glassy InGaZnO₄, O atom (bonded to 2 In and 1 Zn at 1.95 to 2.12 Å), defect-free, quenched sample 2 by LAK on r²SCAN geometries (remark: such values missed their lab check; a learned potential made the glass) -> quadrupole coupling C_Q of ¹⁷O 4.31 MHz
a-In–Ga–Zn–O with cation ratio In:Ga:Zn = 1:2:1, O atom (bonded to 1 In, 2 Ga and 1 Zn; 3.78 Å from the defect) at interstitial H (charge -1; as H on metal; nearest metals Ga at 1.7 Å, In at 2.1 Å, In at 2.4 Å, Zn at 2.8 Å and In at 3.0 Å) by DFT-r2SCAN (remark: such values missed their lab check; a learned potential made the glass; usually not the lowest form at this charge; includes a lasting rearrangement of the glass; the sign means little, as η is near 1) -> quadrupole coupling C_Q of ¹⁷O 3.47 MHz, field-gradient asymmetry η 0.94
a-In–Ga–Zn–O with cation ratio In:Ga:Zn = 5:1:3, O atom (bonded to 3 In and 1 Zn; 3.14 Å from the defect) at interstitial H (charge -1; as H on metal; nearest metals In at 1.8 Å, In at 2.3 Å, In at 2.4 Å, Zn at 2.7 Å and In at 3.4 Å) by LAK on r²SCAN geometries (remark: such values missed their lab check; a learned potential made the glass; usually not the lowest form at this charge; includes a lasting rearrangement of the glass) -> quadrupole coupling C_Q of ¹⁷O 1.30 MHz
amorphous In-Zn-O with In:Zn = 1:2, O atom (bonded to 2 In and 2 Zn; 3.27 Å from the defect) at interstitial H (charge +1; as a hydroxyl; nearest metals Zn at 2.3 Å, In at 2.6 Å, In at 2.8 Å, In at 2.9 Å and Zn at 3.2 Å) by DFT-r2SCAN (remark: such values missed their lab check; a learned potential made the glass) -> quadrupole coupling C_Q of ¹⁷O -1.31 MHz, field-gradient asymmetry η 0.61
amorphous In-Zn oxide (In:Zn = 1:1), O atom (bonded to 4 In at 2.11 to 2.32 Å), defect-free, quenched sample 3 by DFT-r2SCAN (remark: such values missed their lab check; a learned potential made the glass) -> quadrupole coupling C_Q of ¹⁷O -1.95 MHz, field-gradient asymmetry η 0.31
a-In–Ga–Zn–O with cation ratio In:Ga:Zn = 2:1:1, O atom (bonded to 1 In and 2 Ga; 3.16 Å from the defect) at an O vacancy (charge +2; the missing O was bonded to 1 In, 1 Ga and 2 Zn; nearest metals Zn at 1.9 Å, In at 2.4 Å, Zn at 2.8 Å, Ga at 2.8 Å and Ga at 3.6 Å) by LAK on r²SCAN geometries (remark: such values missed their lab check; a learned potential made the glass; includes a lasting rearrangement of the glass) -> quadrupole coupling C_Q of ¹⁷O 5.17 MHz